First-principles data

the transition state of the gas-phase protolysis TiF4 + HBr → TiBrF3 + HF (singlet path) was studied in ωB97X-D3(BJ), where its distance between the H and F atoms of the bond being made equals 1.20 angstrom and its Mayer bond index for the forming H-F bond equals 0.38. A substitutional tantalum impurity at the zirconium site next to a substitutional nitrogen impurity at the oxygen site (Ta_Zr–N_O) in monoclinic ZrO2 in P2_1/c (charge +1, spin 1/2, on the O site with 3 Zr at a mean 2.09 Å, about C1 symmetry, nucleus: Zr with 6 O at 2.03 to 2.26 Å and 1 N at 2.25 Å, 2.25 Å from the atom with the most spin) was studied in r2SCAN on HSE06 geometries (remark: hardly checked against measurements for such a metal; this charge is never the stable one; the isotropic part lacks core polarization; in a test radical the isotropic part was over 25% off the all-electron value), where its ⁹¹Zr dipolar hyperfine term T (A∥ = a_iso + 2T) equals 0.55 MHz. Within RPBE on rescaled r2SCAN geometries, an argon interstitial defect (Ar_i) in Rh-Al compound RhAl in Pm-3m (ground-state configuration, 2 Al and 4 Rh around Ar, gaseous Ar as reservoir) (remark: not checked against measurements; the small cell strains the interstitial, raising its energy) is found to have a solution energy without ZPE correction of 12.82 eV and an energy of solution corrected for zero-point vibrations using r2SCAN frequencies of 12.88 eV. An O atom (neighbours Ga at 1.87 Å (which has 5 O), Zn at 2.02 Å (4 O), Ga at 2.10 Å (5 O), In at 2.25 Å (5 O)) in amorphous multicomponent oxide with In, Ga and Zn cations in a mole ratio of 1:1:4 (quenched, defect-free, sample ID 6) was studied in HSE06 ΔSCF on r2SCAN geometries (remark: not checked against measurements; a learned potential made the glass), where its O 1s core-level binding energy shift relative to the O average in the defect-free film equals -0.14 eV. RhF6(ads) → RhF5(ads) + F(ads) on Rh(111) at a CO precoverage of 7.9 nm⁻² (surface cell area 1.01 nm²) was studied in optB88-vdW//rev-vdW-DF2 (remark: the same calculation in rev-vdW-DF2 missed its lab check on clean surfaces' barriers), where its Ea from the adsorbed reactant equals 0.72 eV. W diffusion in bulk hcp Ru was studied in RPBE (remark: the same calculation in r2SCAN missed its lab check), where its substitutional W energy relative to the most stable W site there equals 0.00 eV and its energy of the W_Ru–V_Ru pair relative to the most stable W state there equals 2.64 eV. V_As near the interface of coherently strained Al0.25Ga0.75As on GaAs(001) (in GaAs, 9.2 Å from interface 1, bonded to 4 Ga atoms) was studied in HSE06 hybrid DFT (remark: one site in one model; a metastable level; this method missed its lab check; includes rebonding), where its vertical charge transition level above the GaAs VBM (charge 0 → -1) equals 1.08 eV, its E_rel (q: 0 → -1, after the vertical transition) equals 0.48 eV, its vertical charge transition level above the GaAs VBM (charge -1 → 0) equals 0.12 eV, its E_rel (q: -1 → 0, after the vertical transition) equals 0.48 eV and its mass-weighted atomic displacement on charge capture or emission, ΔQ (0/-1) equals 11.8 amu^½ Å. Within optB88-vdW//rev-vdW-DF2, the HCN* → CN* + H* step on the (001) face of Al/Cu-terminated η2-CuAl, indexed with b < c < a (remark: not checked against measurements) is found to have a reaction energy with each species adsorbed separately of -0.19 eV. interstitial K near the interface of Si4O5N2 on Si(001) (0.3 Å into the Si from interface 2, bonded to 1 H + 2 N + 6 O at charge +1, bonded to 1 H + 2 N + 2 O + 2 Si at charge -1) was studied in HISS (remark: one site in one model; shallow levels aren't counted; its depth differs with its charge), where its q for all EF within the Si band gap equals 1 e. Within HSE06//r2SCAN+rVV10, the removal of one surface atom as SiF(g) on (2×1) Si(100) with Br on every dimer atom, one each, after 5.1 nm⁻² of the Br is displaced by F (1.18 nm² surface cell) (remark: not checked against measurements; an upper bound) is found to have a ΔE_rem (minimum over sites found, any ligands supplied by the surface) of 5.95 eV. the gas-phase dissociative ionization e⁻ + Hf(NMe2)3(OSiH3) → Hf(NMe2)2(OSiH3) + NMe2⁺ (rearranged) + 2 e⁻ was studied in B2GP-PLYP-D3(BJ)//ωB97X-D3(BJ) (remark: not checked against measurements), where its 0 K thermochemical threshold energy equals 9.92 eV. Within r2SCAN meta-GGA, V_O + 2 H near the a-HfO2/a-SiO2 interface (depth in a-HfO2 = 5.5 Å, relative to interface 1) (remark: one site in one model; a metastable level in HSE06; the passivant doesn't stay bonded at the defect; the same calculation in HSE06 missed its lab check) is found to have a defect level (+4/+3) above EV of a-HfO2 of 3.20 eV and a defect level (+3/+2) above EV of a-HfO2 of 1.07 eV. P on Si's site next to interstitial F in 4H-SiC in P63mc (4H polytype, charge 0, Cs symmetry, local vibrational mode: the 2nd highest of 2 found about its light atoms, mostly of atoms other than the defect's P and F, in a phonon gap) was studied in PBEsol at r2SCAN's lattice (remark: its lab check passed, but had no case like this; further local modes may be missing), where its harmonic frequency equals 665 cm^-1. gaseous MgCp(NHtBu)⁺ (doublet, cation of: (tert-butylamido)(cyclopentadienyl)magnesium) was studied in ωB97X-D3(BJ), where its zero-point vibrational energy (ZPVE) equals 6.048 eV. A hydroxyl's O at interstitial H (charge +1) in amorphous multicomponent oxide with In, Ga and Zn cations in a mole ratio of 1:3:2 was studied in LAK ΔSCF on r2SCAN geometries (remark: a learned potential made the glass; some sites include a lasting rearrangement of the glass), where its 1σ width of the O 1s core-level shift (CLS) distribution for 35 sites equals 0.44 eV. Within HSE06 on r2SCAN geometries, an O atom (neighbours In at 2.07 Å (which has 4 O), In at 2.13 Å (5 O), In at 2.13 Å (5 O); 2.58 Å from the defect) at an O vacancy with one H 3.2 Å away (charge 0; as H on metal; the missing O was bonded to 3 In and 1 Ga; the metals nearest to the vacant site are In at 1.9 Å, Zn at 2.1 Å, In at 2.3 Å, Ga at 3.0 Å and Ga at 3.5 Å) in low-density a-InGaZnO4 (ρ = 5.53 g/cm³) (remark: a learned potential made the glass; this form is never the stable one in HSE06) is found to have a Ns↑ − Ns↓ in the atom's PAW sphere of 0.012 electrons and an atomic p spin population (PAW sphere) of 0.051 electrons.